First-principles data

According to r2SCAN ΔSCF on r2SCAN+rVV10 geometries, a C atom (in C7H17HfN2O2; bonded to 2 H, N and C; one of 2 alike) of the adsorbed product of the step O-Hf(NEtMe)3* + HCOOH → O-Hf(NEtMe)2(O2CH)* + HNEtMe (earlier: Hf(NEtMe)4 binds at O-H and loses NEtMe as HNEtMe) on α-cristobalite SiO2(101) surface with 4.9 single silanol groups per nm² (adsorbed at an areal density of 0.61/nm²) (remark: not checked against measurements; the product may have lower forms) has a C 1s XPS peak shift in binding energy, referenced to C with bonds to 2 H, N and C in Hf(NEtMe)4 vapour of 0.04 eV, an initial-state part of the C 1s binding-energy shift relative to C bonded to 2 H, N and C in gaseous Hf(NEtMe)4 of 0.60 eV and a final-state part of the C 1s CLS vs. C bonded to 2 H, N and C in gas-phase TEMAH of -0.56 eV.